Computed values

* Li2O6TeZr (space group R3, rhombohedral): HSE06 calculated minimum direct energy gap 4.758 eV
* AlV (space group P4/mmm, tetragonal): PET-OMat-S (machine-learned potential) C11 296.8 GPa, C12 24.24 GPa, C13 99.02 GPa, C33 225.3 GPa, C44 111.2 GPa